Simulation summary

[scalar-relativistic r2SCAN] isolated neutral K–Mo atom pair, most stable electronic state found within the spin-unrestricted approach: net number of unpaired spins (0.25 Å apart) = 3, net number of unpaired spins (0.3 Å apart) = 5, net number of unpaired spins (0.35 Å apart) = 3, net number of unpaired spins (0.4 Å apart) = 3, net number of unpaired spins (0.45 Å apart) = 3, net number of unpaired spins (0.5 Å apart) = 1